Simulation summary

Task: estimate the r2SCAN meta-GGA result for Si at the bcc W Σ13 (431)[-111] symmetric tilt boundary (one solute atom per 1.02 nm²) (remark: not checked against measurements).
Answer: free-surface segregation energy, ΔE_seg^FS, relative to substitutional solute in bulk W, for the lowest-energy site on either fracture surface (negative = segregation favored) -2.26 eV